Compound	Symmetry	System	Functional	Result	experiment
TiMo$_{2}$Sb	P4$_{2}$/mmc	-	r2SCAN	resistivity ρ at 300 K 27.6 μΩ·cm	-
Na$_{2}$Au$_{2}$Ba$_{2}$Te$_{3}$Se	P1	-	PET-OMat-S (machine-learned potential)	bulk modulus 23 GPa	-
TaNi$_{2}$Si$_{2}$	I4/mmm	-	MACE-MPA-0 (machine-learned potential)	lowest ω$_{opt}$(Γ) (< 0 if imaginary) 72.48 1/cm	-
LiNbIrGa	F-43m	-	PBEsol	average volume per atom 14.1 Å³ per atom	-
SrZnTeO$_{5}$	C2/c	-	HISS	computed minimum direct energy gap 4.938 eV	-
NiGe	P213	-	r2SCAN	unit cell dimension a 4.672 Å; density ρ 8.556 g/cm^3; mean nearest-neighbor separation 2.423 Å	-
Mg2Cd2ZnSe5	Imm2	-	M06-SX	computed minimum direct energy gap 2.487 eV	-
SnBr$_{2}$I$_{2}$	C2/c	at p = 1.5 GPa	r2SCAN+D3(BJ)	unit cell dimension a 12.92 Å; lattice parameter b 5.699 Å; c-axis lattice parameter 10.98 Å; density ρ 4.877 g/cm^3; mean nearest-neighbor separation 2.546 Å; d$_{min}$(Br–first shell) 2.471 Å	SnBr2I2 (phase not stated) at ambient pressure: density = 3.631 g/cm³ (288 K)